Computed values

According to DFT-r2SCAN, TaNb4 in I4/m has a density of states within about 0.2 eV of the Fermi level of 1.417 states/eV per atom.